First-principles data

When intermetallic Ba2Au2Zn (Immm) is calculated with r²SCAN, the e-ph coupling constant is 0.392 and the electron mean free path λ (300 K) is 6.545 nm.
When Nb3MoCN2 (Immm) is calculated with r²SCAN, the e-ph coupling constant is 1.140 and the electron mean free path λ (300 K) is 3.084 nm.